DFT results

a free-standing (0001) film of 4 cation layers cut from hexagonal (P-3m1) La2O3, indexed on a 3.9 × 3.9 × 6.1 Å cell, 2×2 cell, with 3 HCl taken up on each face per 53 Å² cell
functional: r2SCAN+rVV10
remark: not checked against measurements; the film left that phase as it relaxed, and what it became depends on the search; the phase may yet survive in DFT; sensitive to the arrangement of H
layer-resolved ECoN, cation layer 1 from the higher-E_vac surface: 6.8
layer-resolved ECoN, cation layer 2 from the higher-E_vac surface: 6.3
layer-resolved ECoN, cation layer 3 from the higher-E_vac surface: 6.2
layer-resolved ECoN, cation layer 4 from the higher-E_vac surface: 6.9

substrate-free GeO2 film (tetragonal rutile, P42/mnm) with (101) orientation and 10 layers of cations, bare
functional: r2SCAN+rVV10
remark: not checked against measurements
cation layer 1 effective coordination number (layers numbered from the surface, mean of top and bottom): 4.1
cation layer 2 effective coordination number (layers numbered from the surface, mean of top and bottom): 6.0
cation layer 3 effective coordination number (layers numbered from the surface, mean of top and bottom): 6.0
cation layer 4 effective coordination number (layers numbered from the surface, mean of top and bottom): 6.0
cation layer 5 effective coordination number (layers numbered from the surface, mean of top and bottom): 6.0

substrate-free Hf0.5Zr0.5O2 film with a thickness of 8 cation layers, cut parallel to the (101) plane of the polar Pca21 crystal, polar axis c, Hf and Zr in alternate planes, with 1 × (O added as a peroxide) on each face per 37 Å² cell
functional: r2SCAN+rVV10
remark: not checked against measurements; it may have no barrier to the lower form; only metastable
cation layer 1 effective coordination number (layers numbered from the +P face): 5.9
cation layer 2 effective coordination number (layers numbered from the +P face): 6.8
cation layer 3 effective coordination number (layers numbered from the +P face): 6.9
cation layer 4 effective coordination number (layers numbered from the +P face): 6.4
cation layer 5 effective coordination number (layers numbered from the +P face): 6.3
cation layer 6 effective coordination number (layers numbered from the +P face): 6.9

free-standing fluorite (Fm-3m) CeO2(100) slab with 6 cation layers, in-plane lattice relaxed, with areas as cut, bare
functional: r2SCAN+rVV10
remark: not checked against measurements
cation layer 1 effective coordination number (layers numbered from the surface, mean of top and bottom): 5.5
cation layer 2 effective coordination number (layers numbered from the surface, mean of top and bottom): 7.6
cation layer 3 effective coordination number (layers numbered from the surface, mean of top and bottom): 7.7